DFT results

With PET-OMat-S (machine-learned potential), we obtain for monoclinic PSe₂SiY₄ (space group #10) a Hill shear modulus of 46.42 GPa, a Young's modulus (Voigt–Reuss–Hill average) of 114.6 GPa, a Poisson's ratio (Voigt–Reuss–Hill average) of 0.235, a polycrystalline longitudinal sound velocity of 5.214 km/s, a speed of sound (shear waves, polycrystal) of 3.069 km/s and an elastic Debye temperature θD of 350.5 K.

Calculations on Y2C3N6 (space group C2/m) with MACE-MPA-0 (machine-learned potential) yield a Hill shear modulus of 41.92 GPa, a Young's modulus (Voigt–Reuss–Hill average) of 111.9 GPa and a Poisson's ratio (Voigt–Reuss–Hill average) of 0.335.

With PET-OMat-S (machine-learned potential), we obtain for tetragonal Co₂Cr₂NbV₃ (space group #107) a Hill shear modulus of 57.78 GPa, a Young's modulus (Voigt–Reuss–Hill average) of 157.6 GPa, a maximum zone-centre phonon frequency ω_max of the modelled cell of 324.7 cm-1, a mixing enthalpy with respect to P4/mmm V₂CrCo and P4/mmm Nb₂CrCo of 29.92 meV atom⁻¹, a Poisson's ratio (Voigt–Reuss–Hill average) of 0.364 and a polycrystalline longitudinal sound velocity of 5.970 km/s.

Calculations on rhombohedral GaLa₃YZn₃ (space group #160) with PET-OMat-S (machine-learned potential) yield a Hill shear modulus of 23.19 GPa, a Young's modulus (Voigt–Reuss–Hill average) of 59.85 GPa, a maximum zone-centre phonon frequency ω_max of the modelled cell of 128.8 cm-1, a mixing enthalpy with respect to R3̄m La₄Zn₃Ga and R3̄m Y₄Zn₃Ga of 10.04 meV atom⁻¹, a Poisson's ratio (Voigt–Reuss–Hill average) of 0.290 and a polycrystalline longitudinal sound velocity of 3.553 km/s.

With MACE-MPA-0 (machine-learned potential), we obtain for orthorhombic Ga₂SrTe₄ (space group #66) a Hill shear modulus of 16.13 GPa, a Young's modulus (Voigt–Reuss–Hill average) of 39.84 GPa, a Poisson's ratio (Voigt–Reuss–Hill average) of 0.235, a polycrystalline longitudinal sound velocity of 3.021 km/s, a speed of sound (shear waves, polycrystal) of 1.778 km/s and an elastic Debye temperature θD of 180.6 K.

With PET-OMAD-S (machine-learned potential), we obtain for orthorhombic SbSeZr (space group #71) a Hill shear modulus of 41.16 GPa, a Young's modulus (Voigt–Reuss–Hill average) of 105.4 GPa, a Poisson's ratio (Voigt–Reuss–Hill average) of 0.280, a polycrystalline longitudinal sound velocity of 4.348 km/s, a speed of sound (shear waves, polycrystal) of 2.401 km/s and an elastic Debye temperature θD of 281.6 K.

With PET-OMat-S (machine-learned potential), we obtain for La2CoPdC (space group P4/mmm) a Hill shear modulus of 30.89 GPa, a Young's modulus (Voigt–Reuss–Hill average) of 83.37 GPa, a C11 of 156.8 GPa, a C12 of 55.53 GPa, a C13 of 38.32 GPa and a C33 of 266.5 GPa.

With PET-MAD-S 1.6 (machine-learned potential), we obtain for triclinic IrRh₂S₈ (space group #2) a Hill shear modulus of 61.36 GPa, a Young's modulus (Voigt–Reuss–Hill average) of 152.9 GPa, a maximum zone-centre phonon frequency ω_max of the modelled cell of 431.1 cm-1, a mixing enthalpy with respect to R3̄ Ir₃S₈ and R3̄ Rh₃S₈ of 3.618 meV atom⁻¹, a Poisson's ratio (Voigt–Reuss–Hill average) of 0.246 and a polycrystalline longitudinal sound velocity of 5.535 km/s.

With MACE-MPA-0 (machine-learned potential), we obtain for hexagonal N₃TiZr₂ (space group #190) a Hill shear modulus of 97.73 GPa, a Young's modulus (Voigt–Reuss–Hill average) of 256.4 GPa, a maximum zone-centre phonon frequency ω_max of the modelled cell of 662.0 cm-1, a mixing enthalpy with respect to P6̄2m TiN and P6̄2m ZrN of 49.64 meV atom⁻¹, a Poisson's ratio (Voigt–Reuss–Hill average) of 0.312 and a polycrystalline longitudinal sound velocity of 7.643 km/s.

With SevenNet-0 (machine-learned potential), we obtain for trigonal F₆NbZn (space group #149) a Hill shear modulus of 14.51 GPa, a Young's modulus (Voigt–Reuss–Hill average) of 37.93 GPa, a C11 of 41.90 GPa, a C12 of 23.06 GPa, a C13 of 25.07 GPa and a C33 of 74.31 GPa.

Calculations on hexagonal Ga₂Mg₆Pt (space group #189) with PET-OMat-S (machine-learned potential) yield a Hill shear modulus of 29.05 GPa, a Young's modulus (Voigt–Reuss–Hill average) of 73.82 GPa, a C11 of 108.6 GPa, a C12 of 39.97 GPa, a C13 of 32.29 GPa and a C33 of 70.04 GPa.

With SevenNet-l3i5 (machine-learned potential), we obtain for rhombohedral CSbTi₂ (space group #166) a Hill shear modulus of 42.81 GPa, a Young's modulus (Voigt–Reuss–Hill average) of 115.7 GPa, a C11 of 208.2 GPa, a C12 of 98.74 GPa, a C13 of 91.09 GPa and a C33 of 193.7 GPa.